Calculations on Pb incorporated on the In sublattice (Pb_{In}) in InBiO2 (indium bismuth oxide) [R-3m] (substituted fraction x = 1/7) with DFT-r2SCAN (remark: doubtful) yield an energy of substitution of 1.80 eV.